crystal & space group & system & functional & remark & result \\
\hline
stibnite diantimony trisulfide & Pnma & substitutional Sr impurity at the Sb site (Sr(Sb)), on the 4c site with 6 S neighbours at a mean 2.84 Å & HSE06 hybrid DFT & not checked against measurements & transition level above valence band (+1/-1) 0.51 eV; transition level below conduction band (+1/-1) 1.33 eV \\
amorphous InGaZnO₄ with 6.9 OH groups/nm² & - & C atom (bonded to H, 2 C and Pt) of intact adsorbed Pt(MeCp)Me3, coverage 0.86 per nm² & HSE06 ΔSCF on r²SCAN+rVV10 geometries & its lab check passed, but had no case like this; one small patch, and a learned potential made the glass; the surface is metastable, as it has a lower form; partly dissociated, with a bond stretched by over 18%; a bond of the surface opens & core-level C 1s binding energy (from the vacuum level of the adsorbate-free surface, calibrated to one measured line) 288.71 eV \\
lone Bi ad-atom on Au(100) & - & - & r²SCAN+rVV10 & this method missed its lab check on metal adatoms & adsorption energy from the free atom (negative if bound) -3.466 eV \\
*MoF₅ + *SiCl₃ → *MoF₄ + *SiCl₃F on Si-terminated Mo₅Si₃(110) & - & - & harmonic transition-state theory on RPBE//rev-vdW-DF2 & a much lower path may exist; further bonds break past the saddle & log10 of the forward rate constant in s⁻¹ (200 °C, per site at unit coverages) -5.6; log10 of the forward rate constant in s⁻¹ (300 °C, per site at unit coverages) -2.4; log10 of the forward rate constant in s⁻¹ (400 °C, per site at unit coverages) -0.1; log10 of the backward rate constant in s⁻¹ (300 °C, per site at unit coverages) -5.1 \\
rutile TiO₂ with 2 La_Ti and 2 Li_i per 8-f.u. cell & - & lowest arrangement found, stress-free, space group P1, the ideal rutile cell's axes a ≤ b & r²SCAN+rVV10 & not checked against measurements; the rutile cell is partly reconstructed; another form of the cell is lower in this method; undoped rutile TiO2 comes out much too soft; includes local shifts around the defects & mean polar displacement of Ti along a 0.031 Å; mean polar displacement of Ti along b 0.029 Å; mean polar displacement of Ti along c 0.237 Å; ionic polarization from formal charges 26.2 μC/cm² \\
iridium(IV) oxide & P4₂/mnm & Os diffusion via vacancies, on Ir's site, paired with a vacancy of Ir & r2SCAN meta-GGA & this method missed its lab check & activation energy of diffusion at a fixed vacancy concentration 4.66 eV \\
the gas-phase ion-pair formation e⁻ + S(OH)(OtBu) → S(OtBu)⁺ (as loosely held pieces) + OH⁻ + e⁻ & - & - & ωB97M-V//ωB97X-D3(BJ) & not checked against measurements & thermochemical threshold energy at 0 K 9.28 eV \\
threefold As with two Ga and one As neighbour, carrying a dangling bond, near the interface of Al₂O₃ on As-terminated GaAs(001) & - & 1.6 Å into the GaAs from interface 2, the lower As-terminated (001) face of GaAs against Al2O3, total charge 0, reaction: As-H → H in one of that atom's back bonds & r²SCAN + transition-state theory with a kT/h prefactor & one path at one site in one model; the bonds that change differ from those named; the reactants have a lower arrangement; not checked against measurements & log10 of the zero-point-corrected forward rate per second (at 125 °C) 7.7; log10 of the zero-point-corrected forward rate per second (at 400 °C) 10.0 \\
β-Si3N4(0001) with 6.0 F and 6.0 NH per nm² & - & reaction Si* + F* + CH3SH(g) → Si(SCH3)* + HF(g) at a top Si atom (originally bonded to 3 N and 1 F), 1.50 nm² cell & r²SCAN+rVV10 & not checked against measurements & reaction energy of the ligand's uptake 0.97 eV \\
4H-carborundum & - & P–Be defect pair (P(Si)–Be(Si)), 4H polytype, charge 0, spin 1/2, on the hexagonal site of Si and the quasi-cubic site of Si, about C1 symmetry, nucleus: P with 4 C at 1.78 to 1.84 Å, part of the defect, 4.51 Å from the atom with the most spin & r²SCAN on HSE06 geometries & - & net spin on the atom (in its Voronoi cell) 0.003 electrons \\
A-lanthanum sesquioxide & - & substitutional Cr impurity at the La site (Cr(La)), net spin 1 μB at charge +2 and 2 μB at charge +1 & DD-r²SCAN & such values missed their lab check & emission width at 0 K (electron capture at charge +2) 0.54 eV \\
InSb(110) clean surface & - & reaction PH3(g) → PH2* + H* (dissociative adsorption; PH2 goes to the In atom and H to the Sb atom) at two bonded surface atoms (bare In and bare Sb), 1.80 nm² cell & ωB97M-V//r²SCAN+rVV10 & r2SCAN+rVV10 missed its lab check on barriers & activation barrier (from the adsorbed state) 1.77 eV; transition-state energy (relative to the separated reactants) 1.11 eV; reverse barrier 1.38 eV \\